Task: estimate the r2SCAN result for an O atom (bonded to 2 In and 1 Ga; 3.98 Å from the defect) at an O vacancy (charge +2; the missing O was bonded to 2 Ga and 1 Zn; nearest metals Ga at 1.9 Å, Zn at 1.9 Å, Ga at 2.0 Å, Zn at 3.2 Å and Zn at 3.3 Å) in a-InGaZnO4 cooled at a rate of 3 × 10¹² K/s (remark: such values missed their lab check; a learned potential made the glass).
Answer: C_Q(¹⁷O) 4.64 MHz and asymmetry η_Q of the quadrupole coupling tensor 0.77